r2SCAN run on Ta4W2Al3C3 in No. 15 finished: nearest neighbours (W–C) = 2.13 Å, nearest neighbours (Ta–C) = 2.16 Å, nearest neighbours (W–Al) = 2.77 Å
r2SCAN run on BaLaSi2 in No. 38 finished: nearest neighbours (Si–Si) = 2.48 Å, nearest neighbours (La–Si) = 3.20 Å, nearest neighbours (Ba–Si) = 3.32 Å
r2SCAN run on LaAu2ZnSi in No. 119 finished: nearest neighbours (Au–Si) = 2.53 Å, nearest neighbours (Au–Zn) = 2.53 Å, nearest neighbours (La–Au) = 3.40 Å
r2SCAN run on Ta6Co16Si7 in Fm-3m finished: nearest neighbours (Co–Si) = 2.27 Å, nearest neighbours (Ta–Co) = 2.71 Å
r2SCAN run on Cs2Zn3SiP4 in No. 21 finished: nearest neighbours (Si–P) = 2.31 Å, nearest neighbours (Zn–P) = 2.43 Å, nearest neighbours (Cs–P) = 3.61 Å
r²SCAN+rVV10 run on C6H6N2OS2 in P21 finished: nearest neighbours (H–N) = 1.01 Å, nearest neighbours (C–H) = 1.08 Å, nearest neighbours (C–C) = 1.38 Å, nearest neighbours (C–N) = 1.38 Å, nearest neighbours (O–S) = 1.48 Å, nearest neighbours (N–S) = 1.53 Å
r2SCAN run on Na2CeBiS4 in No. 10 finished: nearest neighbours (Bi–S) = 2.83 Å, nearest neighbours (Ce–S) = 2.86 Å, nearest neighbours (Na–S) = 2.94 Å
r2SCAN run on K3MgPu2O9 in No. 164 finished: nearest neighbours (Pu–O) = 1.96 Å, nearest neighbours (Mg–O) = 2.13 Å, nearest neighbours (K–O) = 2.88 Å
r2SCAN run on La3Mg9Ag2 in No. 71 finished: nearest neighbours (Mg–Ag) = 2.83 Å, nearest neighbours (Mg–Mg) = 2.99 Å, nearest neighbours (La–Ag) = 3.24 Å, nearest neighbours (La–Mg) = 3.41 Å
r²SCAN+rVV10 run on MnTh6Cl15 in No. 229 finished: nearest neighbours (Mn–Th) = 2.72 Å, nearest neighbours (Th–Cl) = 2.79 Å
r2SCAN run on Co2AuAl3 in No. 123 finished: nearest neighbours (Co–Al) = 2.44 Å, nearest neighbours (Au–Al) = 2.74 Å
r2SCAN run on Pt7SnSb2 in I4/mmm finished: nearest neighbours (Pt–Sb) = 2.68 Å, nearest neighbours (Pt–Sn) = 2.81 Å
r2SCAN run on Ba7Ag2Au2 in No. 44 finished: nearest neighbours (Ba–Ag) = 3.37 Å, nearest neighbours (Ba–Au) = 3.38 Å
r2SCAN run on ScHf3 in Pmmn finished: nearest neighbours (Hf–Hf) = 3.12 Å, nearest neighbours (Sc–Hf) = 3.13 Å
r²SCAN+rVV10 run on CsAlP2SeS6 in No. 5 finished: nearest neighbours (P–S) = 2.02 Å, nearest neighbours (P–Se) = 2.29 Å, nearest neighbours (Al–S) = 2.42 Å, nearest neighbours (Cs–Se) = 3.58 Å
r²SCAN+rVV10 run on AgHg2RhF8 in No. 10 finished: nearest neighbours (Rh–F) = 1.97 Å, nearest neighbours (Hg–F) = 2.26 Å, nearest neighbours (Ag–F) = 2.45 Å